optB88-vdW//rev-vdW-DF2 run on bond scission of adsorbed BH2F that gives BHF* and H* on rhodium (211) (remark: the same calculation in rev-vdW-DF2 missed its lab check; further bonds break past the saddle; the top lies below the separated reactants or products) finished: activation barrier from the adsorbed reactant = 0.04 eV, energy of the transition state relative to the gas-phase reactant = -1.89 eV